{"compound": "amorphous InGaZnO4 of low density (5.53 g/cm³)", "system": "O atom (bonded to 1 In and 2 Ga; 2.76 Å from the defect) (the higher in coupling of 2 such) at an O vacancy holding one H (charge +1; as H on metal; the missing O was bonded to 2 In, 1 Ga and 1 Zn; nearest metals Ga at 1.7 Å, Zn at 2.0 Å, In at 2.6 Å, In at 2.9 Å and Ga at 3.2 Å)", "method": "LAK on r2SCAN geometries", "remark": "such values missed their lab check; a learned potential made the glass", "¹⁷O quadrupolar coupling constant C_Q [MHz]": 5.73}